DFT results

Q: What does PET-OMat-S (machine-learned potential) give for HfNb5CN5 in P4mm (remark: without LO-TO splitting)?
A: The top optical phonon is 674 cm⁻¹.

Task: estimate the rev-vdW-DF2 result for PdSeS in P2<sub>1</sub>/c (remark: without LO-TO splitting).
Answer: top optical phonon 404 cm⁻¹

Task: estimate the LDA result for AlNaSi in P4/nmm (+1.5% (001) biaxial strain) (remark: without LO-TO splitting).
Answer: top optical phonon 395 cm⁻¹

Q: What does MACE-MPA-0 (machine-learned potential) give for MgSb<sub>2</sub>O<sub>6</sub> in Cmmm (remark: without LO-TO splitting)?
A: The top optical phonon is 757 cm⁻¹.